## C on O's site with added H near the interface of amorphous SiO2 on amorphous InGaZnO4, 6.4 Å into the amorphous InGaZnO4 from interface 2
HISS results
remark: one site in one model; shallow levels aren't counted; includes a wider rearrangement of the stack; its depth differs with its charge
stable charge state at the VBM of amorphous InGaZnO4: 7 e
charge state of lowest formation energy at the conduction band minimum of amorphous InGaZnO4: 5 e

## adsorbed AlCl3 on the Al-terminated (001) surface of θ-CuAl2 with an acetylacetonate (acac) precoverage of 2.2 per nm², 1.83 nm² cell, acac: acetylacetonate
rev-vdW-DF2 results
remark: this method missed its lab check on clean surfaces; the surface itself rearranges; the layer rearranges into a lower form than its reference
surface binding energy of the adsorbate, Eb (negative if bound): -1.82 eV

## fluorinated m-ZrO2(001) with 7.5 bridging F/nm², C atom (in C3H9Si; bonded to 3 H and Si; C-Si 1.87 Å) of reacted SiMe3Cl (split into C3H9Si (on O) and Cl (on Zr)), coverage = 0.93/nm2
r2SCAN ΔSCF on r2SCAN+rVV10 geometries results
remark: its lab check passed, but had no case like this; other products may be lower
binding energy Eb of the carbon 1s level with respect to the vacuum level of the surface without adsorbates (calibrated to one measured line): 289.52 eV

## solid Cr(C6H5F)(CO)3 (C6H5F has SMILES Fc1ccccc1), molecular crystal, space group P21/c, Z = 4 in the primitive cell
r2SCAN+rVV10//rev-vdW-DF2 results
remark: the same calculation in rev-vdW-DF2 missed its lab check on differences between like compounds
electronic energy change on sublimation (no vibrational terms): 109.4 kJ/mol
molar sublimation enthalpy Δ_subH_m(298 K): 103.2 kJ/mol

## gaseous Si(OEt)2, name: diethoxosilicon
G0W0@ωB97X-D3(BJ)//ωB97X-D3(BJ) results
binding energy of the occupied level numbered 7 from the HOMO, degenerate sets counted once: 14.1 eV
binding energy of the occupied level numbered 8 from the HOMO, degenerate sets counted once: 14.5 eV
binding energy of the occupied level numbered 9 from the HOMO, degenerate sets counted once: 14.9 eV
binding energy of the occupied level numbered 10 from the HOMO, degenerate sets counted once: 16.0 eV
binding energy of the occupied level numbered 11 from the HOMO, degenerate sets counted once: 16.3 eV
binding energy of the occupied level numbered 12 from the HOMO, degenerate sets counted once: 16.7 eV

## reaction MoCp(CO)2(NO)* → MoCp(CO)2* + NO* on Mo(321) precovered with 10.8 NH per nm², periodic surface cell of 1.67 square nanometres
RPBE//rev-vdW-DF2 results
remark: the barrier may be far too high, as the path may not begin at the reactant's lowest pose; only an estimate, as no saddle converged
ETS relative to the gas-phase reactant: 2.43 eV

## orthorhombic TiSi (space group Pnma), helium in an interstitial position, He partial pressure 1 bar, compound phases not considered
r2SCAN results
remark: not checked against measurements
log10 of the helium solubility (atoms per host atom) at 100 °C: -59.4
log10 of the helium solubility (atoms per host atom) at 400 °C: -35.6
log10 of the helium solubility (atoms per host atom) at 800 °C: -24.6

## gallium zinc oxide (amorphous, 1 Ga per 2 Zn), Zn atom (bonded to 4 O; 3.59 Å from the defect) at an O vacancy holding one H (charge -1; as H on metal; the missing O was bonded to 3 Ga; nearest metals Ga at 1.5 Å, Ga at 1.9 Å, Ga at 2.0 Å, Zn at 2.5 Å and Zn at 3.4 Å)
r2SCAN results
remark: such values missed their lab check; a learned potential made the glass; it may ionize in a larger cell; metals trap two of the electrons, and in HSE06 such forms are almost never as stable as charge +1; the sign means little, as η is near 1
nuclear quadrupole coupling constant C_Q of ⁶⁷Zn: 24.3 MHz
ηQ: 0.91

## solid Lu(diglyme)(hfac)3, molecular crystal, space group Pna21, 4 formula units per primitive cell, hypothetical packing copied from the Tb analogue
PBE0-D4//rev-vdW-DF2 results
remark: the same calculation in rev-vdW-DF2 missed its lab check on differences between like compounds
electronic energy change on sublimation (no vibrational terms): 120.7 kJ/mol
enthalpy of sublimation at 298 K, estimated as the static sublimation energy minus 2RT: 115.7 kJ/mol
D4 contribution to ΔE_sub (static): 122.8 kJ/mol

## 4H-SiC (space group P63mc), ruthenium substituting for carbon, polytype 4H, cubic (k) C lattice site, charge state 0
r2SCAN + T-matrix results
remark: not checked against measurements
ν_res, lowest resonant scattering frequency of phonons, sharp or broad, from phase shifts: 2.4 THz

## single Zn adatom at a close-packed step of Ag(100)
PBEsol results
remark: the same calculation in r2SCAN+rVV10 missed its lab check on barriers
terrace hopping barrier, upper terrace: 0.433 eV
Ea for hopping along the step foot: 0.354 eV
barrier for adatom descent by rolling over the step edge, from the upper-edge site: 0.487 eV
Ehrlich–Schwöbel barrier via hopping (saddle-point energy at the step minus that on the terrace): 0.134 eV
push-out barrier for step descent, from the upper edge: 0.439 eV
Schwoebel barrier for exchange at the step edge (descent saddle less terrace saddle): 0.087 eV

## a parallel bilayer of CdI2-type ZnCl2 on PtS2 in AbC CaB stacking, sites lettered from the bottom, anions in capitals, strained to a common lattice
r2SCAN+rVV10 results
remark: not checked against measurements
stacking energy relative to AbC AbC: 57.90 meV per unit cell
interlayer distance between facing atomic planes: 3.700 angstrom
dipole potential step (upper vacuum relative to lower vacuum): 58.7 mV

## Nb_Rh at the Σ3 (111)[1-10] STGB in CsCl-type RhAl, one impurity atom per 0.61 nm²
RPBE results
remark: not checked against measurements
energy of the solute at its most stable segregation site minus that on a substitutional site in bulk RhAl: -1.48 eV

## reactant complex of the gas-phase ligand exchange Cu(dmap)2 + Al(CH3)2Cl → Cu(dmap)Cl + Al(dmap)(CH3)2, doublet; dmap: 1-dimethylamino-2-propoxide
ωB97M-V//ωB97X-D3(BJ) results
remark: not checked against measurements
relative enthalpy at 298 K (vs. separated reactants): -194.5 kJ/mol

## orthorhombic Hf0.5Zr0.5O2 thin film between (111)-oriented TiN electrodes, Zr atom (bonded to 4 O at 2.08 to 2.35 Å and 1 Ti at 3.72 Å; 1.9 Å from the defect's centre; 2.8 Å into the orthorhombic Hf0.5Zr0.5O2 from the electrode's outer plane that the polarization points towards) at an O vacancy (4.4 Å into the orthorhombic Hf0.5Zr0.5O2 from the electrode's outer plane that the polarization points towards) in a stack
LAK ΔSCF on r2SCAN geometries results
remark: atoms' shifts narrowly missed their lab check; one small model of the interface; the stack's own moments are left out; without the defect, a final state screened by an electron from the metal, up to 1 eV under the poorly screened one; a final state screened by an electron from the metal, up to 1 eV under the poorly screened one
Zr 3d chemical shift relative to the same atom in the absence of the defect: -0.35 eV

## V_O defect in amorphous InGaZnO4 generated with a cooling rate of 270 K/ps, realization no. 6 of the 168-atom cell
DD-PBE0 + transition-state theory with r2SCAN prefactors results
remark: a learned potential made the glass; not checked against measurements
log10 of the frequency factor D0 for diffusion in cm²/s, charge +2, 100–400 °C: -1.4